First-principles data

HSE12s predicts that Pd2InHf [Cmmm, orthorhombic] has a density of states within about 0.4 eV of the Fermi level of 0.365 states/eV per atom.
optB86b-vdW gives Zr6Ti4MgAg [I4/mmm] a density of states within about 0.4 eV of the Fermi level of 1.193 states/eV per atom.